ordered Ga0.25Al0.75N in Pm / HSE06 / enthalpy of formation -1.27 eV/atom
YScV2O8 in I-4m2 / r2SCAN / enthalpy of formation -3.20 eV/atom
NiNb3S6 in P6322 / r2SCAN / enthalpy of formation -1.19 eV/atom
Th2N2Te in I4/mmm / r²SCANh / enthalpy of formation -2.13 eV/atom
HfTe4 in P4/mcc / optB86b-vdW / enthalpy of formation -0.50 eV/atom
CsBeF3 in Pnma / r²SCAN+rVV10 / enthalpy of formation -3.42 eV/atom
Ba3La4O9 in R3 / r2SCAN / enthalpy of formation -3.29 eV/atom
Ca3SbBO3 in P63/mmc / r²SCAN+rVV10 / enthalpy of formation -2.63 eV/atom